When the reaction Ru(EtCp)2(g) + 28 O3(g) → Ru(s) + 14 CO2(g) + 9 H2(g) + 28 O2(g) is calculated with rev-vdW-DF2 (remark: this method missed its lab check, putting depositions too far uphill), the electronic reaction energy is -91.02 eV, the reaction free energy with each gas at 1 bar (200 °C) is -106.45 eV, the reaction free energy with each gas at 1 bar (300 °C) is -109.43 eV and the reaction free energy with each gas at 1 bar (400 °C) is -112.38 eV.